{"compound": "orthorhombic Y₂Pd₃Al₅", "space_group": "Ibam", "method": "r²SCAN", "theoretical density [g/cm3]": 5.70, "signed distance to the hull of all other phases (positive above) [meV atom⁻¹]": 42, "E_coh [eV/atom]": 4.68, "Fermi-level density of states [per eV per atom]": 0.39}
{"compound": "monoclinic TiAl₃₁Bi₁₆Sb₁₆", "space_group": "C2", "method": "HSEsol", "ΔE_f [eV/atom]": -0.12}
{"compound": "Mn2Fe5", "space_group": "P-1", "method": "r²SCAN", "cell volume per atom [Å³/atom]": 12.4}
{"compound": "Sc4PdZn3", "space_group": "P4/mmm", "system": "(104) surface", "method": "r²SCAN", "remark": "on (104), S next to Sc, H to Sc and Zn", "r2SCAN dissociative adsorption energy of H₂S (adjacent fragments) [eV]": -2.50}